[rev-vdW-DF2] Ru(acac)3 adsorbed on Ru(0001) precovered with 13.2 Al per nm², 1.59 nm² cell, acac: acetylacetonate (remark: the search may have missed a lower arrangement of the layer): longest C-C bond length in the adsorbate = 1.51 Å, maximum Ru–O bond distance in the adsorbate = 2.02 Å, maximum C–O bond distance in the adsorbate = 1.29 Å